Simulation summary

amorphous indium gallium zinc oxide with an atomic ratio of In:Ga:Zn = 2:1:3, O atom (neighbours Zn at 1.94 Å (which has 4 O), Ga at 1.99 Å (5 O), Zn at 2.16 Å (5 O), In at 2.27 Å (6 O)), defect-free, melt-quenched sample 6, broadened by 1 eV, energy scale aligned to the experimental peak of ZnO by LAK with a full core hole on r2SCAN geometries (remark: such values missed their lab check; a learned potential made the glass) → O K-edge absorption onset at a cross section of 0.25 Mb 531.97 eV, intensity-weighted mean energy of the O K-edge absorption (528–548 eV) 538.42 eV, O K-edge NEXAFS peak position (1st of 2) 533.8 eV, E_peak (O K-edge XAS, 2nd of 2 peaks) 538.6 eV
amorphous indium gallium zinc oxide with an atomic ratio of In:Ga:Zn = 1:4:1, O atom (neighbours Zn at 1.89 Å (which has 4 O), In at 2.01 Å (5 O), In at 2.12 Å (6 O)), defect-free, melt-quenched sample 5, broadened by 1 eV, energy scale aligned to the experimental peak of ZnO by LAK with a full core hole on r2SCAN geometries (remark: such values missed their lab check; a learned potential made the glass) → O K-edge absorption onset at a cross section of 0.25 Mb 531.34 eV, intensity-weighted mean energy of the O K-edge absorption (528–548 eV) 538.40 eV, O K-edge NEXAFS peak position (1st of 4) 533.4 eV, E_peak (O K-edge XAS, 2nd of 4 peaks) 537.0 eV, O K-edge photoabsorption peak location (no. 3 of 4) 541.4 eV, E_peak (O K-edge XAS, peak 4 of 4) 547.0 eV
non-crystalline Ga-Zn oxide of metal composition Ga:Zn = 1:2, O atom (neighbours Ga at 1.80 Å (which has 4 O), Zn at 1.88 Å (4 O), Zn at 1.93 Å (5 O)), defect-free, melt-quenched sample 2, broadened by 1 eV, energy scale aligned to the experimental peak of ZnO by LAK with a full core hole on r2SCAN geometries (remark: such values missed their lab check; a learned potential made the glass) → O K-edge absorption onset at a cross section of 0.25 Mb 532.28 eV, intensity-weighted mean energy of the O K-edge absorption (528–548 eV) 538.81 eV, O K-edge NEXAFS peak position (1st of 4) 534.2 eV, E_peak (O K-edge XAS, 2nd of 4 peaks) 536.8 eV, O K-edge photoabsorption peak location (no. 3 of 4) 538.8 eV, E_peak (O K-edge XAS, peak 4 of 4) 542.3 eV
a-InGaZnO4 obtained at a quenching rate of 270 K ps⁻¹, O atom (neighbours Zn at 1.92 Å (which has 4 O), Zn at 2.08 Å (4 O), In at 2.16 Å (5 O), In at 2.28 Å (5 O); 3.24 Å from the defect) at an O vacancy (charge +2; the missing O was bonded to 1 In, 1 Ga and 1 Zn; nearest metals In at 2.6 Å, Zn at 2.7 Å, Zn at 2.8 Å, Ga at 2.9 Å and In at 3.1 Å), broadening = 1 eV, energy calibrated to expt. ZnO peak by LAK with a full core hole on r2SCAN geometries (remark: such values missed their lab check; a learned potential made the glass; includes a lasting rearrangement of the glass) → O K-edge absorption onset at a cross section of 0.25 Mb 531.53 eV, intensity-weighted mean energy of the O K-edge absorption (528–548 eV) 538.30 eV, O K-edge NEXAFS peak position (1st of 3) 534.0 eV, E_peak (O K-edge XAS, 2nd of 3 peaks) 537.6 eV, O K-edge photoabsorption peak location (no. 3 of 3) 546.0 eV
amorphous In-Ga oxide (In:Ga = 2:1), O atom (of a hydroxyl; neighbours Ga at 1.96 Å (which has 5 O), Ga at 2.28 Å (5 O), In at 2.28 Å (6 O); H at 0.990 Å; 0.99 Å from the defect) at interstitial H (charge +1; as a hydroxyl; nearest metals Ga at 2.4 Å, In at 2.6 Å, Ga at 2.7 Å, In at 2.7 Å and Ga at 2.8 Å), 1 eV broadening, energy scale calibrated to ZnO's measured peak by LAK with a full core hole on r2SCAN geometries (remark: such values missed their lab check; a learned potential made the glass) → O K-edge absorption onset at a cross section of 0.25 Mb 534.23 eV, intensity-weighted mean energy of the O K-edge absorption (528–548 eV) 539.39 eV, O K-edge NEXAFS peak position (1st of 2) 535.9 eV, E_peak (O K-edge XAS, 2nd of 2 peaks) 537.4 eV
non-crystalline Ga-Zn oxide of metal composition Ga:Zn = 5:1, O atom (neighbours Ga at 1.82 Å (which has 4 O), Ga at 1.84 Å (4 O), Ga at 1.98 Å (5 O)), defect-free, melt-quenched sample 1, broadened by 1 eV, energy scale aligned to the experimental peak of ZnO by LAK with a full core hole on r2SCAN geometries (remark: such values missed their lab check; a learned potential made the glass) → O K-edge absorption onset at a cross section of 0.25 Mb 532.88 eV, intensity-weighted mean energy of the O K-edge absorption (528–548 eV) 539.06 eV, O K-edge NEXAFS peak position (1st of 4) 534.4 eV, E_peak (O K-edge XAS, 2nd of 4 peaks) 536.1 eV, O K-edge photoabsorption peak location (no. 3 of 4) 537.6 eV, E_peak (O K-edge XAS, peak 4 of 4) 541.2 eV
amorphous indium gallium zinc oxide with an atomic ratio of In:Ga:Zn = 2:3:1, O atom (neighbours Ga at 1.83 Å (which has 4 O), Ga at 1.88 Å (4 O), In at 2.12 Å (5 O)), defect-free, melt-quenched sample 7, broadened by 1 eV, energy scale aligned to the experimental peak of ZnO by LAK with a full core hole on r2SCAN geometries (remark: such values missed their lab check; a learned potential made the glass) → O K-edge absorption onset at a cross section of 0.25 Mb 532.70 eV, intensity-weighted mean energy of the O K-edge absorption (528–548 eV) 538.59 eV, O K-edge NEXAFS peak position (1st of 2) 534.3 eV, E_peak (O K-edge XAS, 2nd of 2 peaks) 537.1 eV
amorphous indium gallium zinc oxide with an atomic ratio of In:Ga:Zn = 4:1:1, O atom (neighbours Zn at 1.98 Å (which has 5 O), In at 2.06 Å (5 O), In at 2.11 Å (5 O)), defect-free melt-quenched model 7, after rearrangement to a lower-energy configuration, 1 eV broadening, energies calibrated against the measured peak of ZnO by r2SCAN with a full core hole (remark: such values missed their lab check; a learned potential made the glass) → O K-edge absorption onset at a cross section of 0.25 Mb 531.23 eV, intensity-weighted mean energy of the O K-edge absorption (528–548 eV) 538.38 eV, O K-edge NEXAFS peak position (1st of 2) 534.1 eV, E_peak (O K-edge XAS, 2nd of 2 peaks) 537.8 eV